MgO<sub>6</sub>PdW (P312, #149), (0001) face
functional: r2SCAN meta-GGA
remark: may be polar
surface energy γ: 1.45 J/m2

CaLaO<sub>4</sub>Y (Pnma, #62), (110) face
functional: r2SCAN meta-GGA
surface energy γ: 1.31 J/m2

Cu<sub>2</sub>NiSi (F-43m, #216), (311) face, non-spin-polarized
functional: r2SCAN meta-GGA
surface energy γ: 1.68 J/m2

BSCl (P3m1), (10-13) surface
functional: r2SCAN+rVV10
remark: may be polar
surface energy γ: 0.57 J/m2

MgNb35N18 (Cm), (20-1) surface
functional: r2SCAN meta-GGA
surface energy γ: 2.55 J/m2

Cl<sub>4</sub>Cs<sub>2</sub>Mg (Pnma, #62), (010) face
functional: r2SCAN+rVV10
remark: perhaps lowered by a distortion
surface energy γ: 0.20 J/m2

Nb<sub>5</sub>O<sub>16</sub>Ru<sub>3</sub> (P-42<sub>1</sub>m, #113), (101) face
functional: r2SCAN meta-GGA
surface energy γ: 1.46 J/m2

LaRhSi<sub>3</sub> (I4mm, #107), (100) face
functional: r2SCAN meta-GGA
surface energy γ: 1.20 J/m2

As<sub>2</sub>GaNaSr<sub>4</sub>Te<sub>3</sub> (P2<sub>1</sub>/c, #14), (102) face
functional: r2SCAN meta-GGA
surface energy γ: 0.36 J/m2

Al<sub>9</sub>LiMg<sub>2</sub>Sb<sub>8</sub>Te<sub>4</sub> (I222, #23), (010) face
functional: r2SCAN+rVV10
surface energy γ: 0.71 J/m2

O<sub>3</sub>TiV (R3c, #161), (10-14) face
functional: r2SCAN meta-GGA
remark: may be polar
surface energy γ: 1.71 J/m2

Ca<sub>4</sub>Ga<sub>6</sub>O<sub>14</sub> (R3m, #160), (01-12) face
functional: r2SCAN meta-GGA
remark: may be polar
surface energy γ: 1.44 J/m2

Ag4ScSn3Te8 (R-3m), (01-18) surface
functional: r2SCAN meta-GGA
surface energy γ: 0.33 J/m2

Se<sub>2</sub>Zr (P6<sub>3</sub>/mmc, #194), (10-11) face
functional: r2SCAN meta-GGA
surface energy γ: 0.57 J/m2

Ca7Cd4Sb4Te5 (P-3m1), (01-15) surface
functional: r2SCAN+rVV10
remark: may be polar
surface energy γ: 0.57 J/m2

InPt<sub>3</sub>Sn<sub>5</sub> (Imm2, #44), (101) face
functional: r2SCAN+rVV10
surface energy γ: 0.83 J/m2

Ni8Zn2N3 (Cmmm), (010) surface, no spin
functional: r2SCAN meta-GGA
surface energy γ: 0.77 J/m2

MgAu2 (I4/mmm), (103) surface
functional: r2SCAN meta-GGA
surface energy γ: 1.03 J/m2

Er<sub>2</sub>PbPt<sub>2</sub>Sm<sub>3</sub> (I-42m, #121), (112) face
functional: r2SCAN meta-GGA
surface energy γ: 1.06 J/m2

O<sub>3</sub>Si<sub>2</sub>Te (P2<sub>1</sub>, #4), (100) face, terminated at a different atomic plane
functional: r2SCAN+rVV10
remark: may be polar
surface energy γ: 1.00 J/m2

kagome Fe<sub>3</sub>Sn<sub>2</sub> (R-3m, #166), (0001) face
functional: r2SCAN meta-GGA
surface energy γ: 0.94 J/m2

Ir<sub>2</sub>O<sub>7</sub>Tl<sub>2</sub> (Imma, #74), (121) face
functional: r2SCAN meta-GGA
surface energy γ: 1.16 J/m2

Ca<sub>2</sub>HfO<sub>4</sub> (Pbam, #55), (130) face
functional: r2SCAN meta-GGA
surface energy γ: 1.31 J/m2

MoN<sub>2</sub>Zr (P6<sub>3</sub>/mmc, #194), (10-13) face
functional: r2SCAN meta-GGA
surface energy γ: 1.27 J/m2

GeS<sub>6</sub>Zn<sub>4</sub> (I-42d, #122), (110) face
functional: r2SCAN meta-GGA
surface energy γ: 0.58 J/m2

CsP<sub>2</sub>Ta (C2/c, #15), (110) face
functional: r2SCAN meta-GGA
surface energy γ: 0.14 J/m2

LuPa3N4 (Cmmm), (310) surface
functional: r2SCAN meta-GGA
surface energy γ: 2.03 J/m2

PbS<sub>2</sub> (I4/mcm, #140), (001) face
functional: r2SCAN+rVV10
surface energy γ: 0.48 J/m2

Pb2O3 (P21/c), (10-2) surface
functional: r2SCAN meta-GGA
surface energy γ: 0.48 J/m2

F<sub>7</sub>HfLu (P2<sub>1</sub>/c, #14), (100) face
functional: r2SCAN meta-GGA
surface energy γ: 0.31 J/m2

CNb<sub>3</sub>Si<sub>3</sub>W<sub>2</sub> (C2/m, #12), (010) face
functional: r2SCAN+rVV10
surface energy γ: 2.57 J/m2

LiNbO3-type GeO<sub>3</sub>Zn (R3c, #161), (01-15) face
functional: r2SCAN meta-GGA
surface energy γ: 1.24 J/m2